Computed values

compound, space group, system, functional, remark, result
Sr4RuFeO8, Cmmm, "neutral O vacancy (next to 1 Ru), 28-atom cell", LDA, -, density of states within about 0.4 eV of the Fermi level 0.573 states/eV per atom; spin polarisation near the Fermi level -1.49 %; net spin moment of the cell 10.18 μB; largest spin moment on one atom 3.199 μB
Ag4BiSb3Sr2, P-4m2, "Sb-site Ge (GeSb) (4-fold site), 1-in-12 replacement", r2SCAN, -, density of states within about 0.4 eV of the Fermi level 0.239 states/eV per atom
Ag3Hg, Pm-3m, -, HSE06, -, density of states within about 0.4 eV of the Fermi level 0.224 states/eV per atom
La3NiPt2Zn3, P-62m, -, r²SCAN+rVV10+SOC, -, density of states within about 0.4 eV of the Fermi level 0.629 states/eV per atom
AgLa6Mg5, Cmmm, "neutral La-site vacancy (VLa) (14-fold site), supercell of 36 atoms", r²SCAN+SOC, -, density of states within about 0.4 eV of the Fermi level 1.011 states/eV per atom
C3Ge7Si4, R3m, "neutral Si-site vacancy (VSi) (site 2 of 4), supercell of 42 atoms", HSE06, -, density of states within about 0.4 eV of the Fermi level 0.119 states/eV per atom
Ir3LaNi2, P6/mmm, "neutral La-site vacancy (VLa), supercell of 36 atoms", BEEF-vdW, -, density of states within about 0.4 eV of the Fermi level 1.069 states/eV per atom
Mg2ScAs2, P-3m1, -, PBEsol, -, density of states within about 0.4 eV of the Fermi level 0.454 states/eV per atom
AgAuSn8, C222, -, vdW-DF3-opt2, -, density of states within about 0.4 eV of the Fermi level 0.437 states/eV per atom; energy of mixing from AuSn4 and AgSn4 in the Ccce structure -0.382 meV/atom
AuBaMg, P-62m, -, mBEEF, -, density of states within about 0.4 eV of the Fermi level 0.667 states/eV per atom
Ge7SiSn8, P1, "Sn-site As (AsSn) (site 3 of 8), 1-in-16 replacement", vdW-DF-cx, -, density of states within about 0.4 eV of the Fermi level 0.199 states/eV per atom
AgIn3Ti4, Fmmm, "In-site Al (AlIn) (next to 4 Ag and 8 Ti), 1-in-12 replacement", r²SCAN+SOC, -, density of states within about 0.4 eV of the Fermi level 0.961 states/eV per atom
AuLa2MnN, P4/mmm, -, r2SCAN, -, density of states within about 0.4 eV of the Fermi level 0.648 states/eV per atom; spin polarisation near the Fermi level -8.03 %; largest spin moment on one atom 3.431 μB
Pt5Te, C2/m, -, optB88-vdW, -, density of states within about 0.4 eV of the Fermi level 0.870 states/eV per atom
Co4RhTa, F-43m, "Ta-site Hf (HfTa), 1-in-4 replacement", HSE06, "doubtful: the cells may be in different spin or electronic states, so their differences needn't come from the stated change", density of states within about 0.4 eV of the Fermi level 0.473 states/eV per atom; spin polarisation near the Fermi level -22.28 %; net spin moment of the cell 30.56 μB; largest spin moment on one atom 2.114 μB
Al3Ge2Mg3Pd, P-62m, "Ge-site As (AsGe), 16.7% As substitution", HLE17, -, density of states within about 0.4 eV of the Fermi level 0.215 states/eV per atom
AgF6PdRb2, I4/mmm, -, r2SCAN, -, density of states within about 0.4 eV of the Fermi level 0.240 states/eV per atom
HfN6Ti4Zr, P3m1, -, r2SCAN, -, density of states within about 0.4 eV of the Fermi level 0.393 states/eV per atom
Cu3MgNi2, R-3m, -, LDA, -, density of states within about 0.4 eV of the Fermi level 0.650 states/eV per atom
C4Ta3Ti5, Cm, "neutral C-site vacancy (VC) (next to 1 Ta and 5 Ti), supercell of 24 atoms", HSE06, -, density of states within about 0.4 eV of the Fermi level 0.500 states/eV per atom
CoGa2Zr6, P-62m, -, rev-vdW-DF2, -, density of states within about 0.4 eV of the Fermi level 1.111 states/eV per atom
La2Ni3RhSi4, P-4m2, -, r²SCAN+rVV10, -, density of states within about 0.4 eV of the Fermi level 0.536 states/eV per atom
S2Sc4Se, R-3m, "neutral Sc-site vacancy (VSc) (3-fold site), supercell of 28 atoms", v2-sregTM, -, density of states within about 0.4 eV of the Fermi level 0.658 states/eV per atom
Cr2GaC MAX phase, P63/mmc, -, r2SCAN, -, density of states within about 0.4 eV of the Fermi level 0.821 states/eV per atom
P2Rh5Y2, P4/mmm, -, BLYP, -, density of states within about 0.4 eV of the Fermi level 0.485 states/eV per atom
Rh3Ru4, P6_3/m, "neutral Ru-site vacancy (VRu) (next to 5 Rh and 7 Ru), supercell of 28 atoms", HSE06, -, density of states within about 0.4 eV of the Fermi level 0.781 states/eV per atom
CSc3Zn, Cmcm, -, PBEsol, -, density of states within about 0.4 eV of the Fermi level 0.985 states/eV per atom; shear modulus (Hill average) 41.30 GPa; Young's modulus (Hill average) 106.4 GPa; Poisson's ratio (Hill average) 0.289; longitudinal speed of sound in a polycrystal 5.870 km/s; transverse speed of sound in a polycrystal 3.199 km/s
B4Ir4La, P4_2/n, "neutral B-site vacancy (VB), supercell of 36 atoms", HSE06, -, density of states within about 0.4 eV of the Fermi level 0.292 states/eV per atom
HfPtPd2Te8, P3m1, "neutral Pd vacancy (site 1 of 2), 36-atom cell", PBEsol, -, density of states within about 0.4 eV of the Fermi level 0.445 states/eV per atom
Au2Cu2Sn, I4mm, -, r2SCAN, -, density of states within about 0.4 eV of the Fermi level 0.283 states/eV per atom
Cu2Se2SnTe2Zn, Fmm2, -, PBEsol, -, density of states within about 0.4 eV of the Fermi level 0.182 states/eV per atom
C7Hf6V, C2/m, "neutral Hf-site vacancy (v(Hf)) (site 3 of 3), supercell of 42 atoms", HSE06, "doubtful: the average over energy may be far from the value at the Fermi level itself, and can even change the other way", density of states within about 0.4 eV of the Fermi level 0.154 states/eV per atom